Simulation summary

Crystal & Symmetry & System & Functional & Remark & Highest zone-center phonon frequency [cm-1] \\
\hline
Pd$_3$PtAg$_2$S$_6$ & #164 & under 16 GPa & DFT-PBEsol & without LO-TO splitting & 385 \\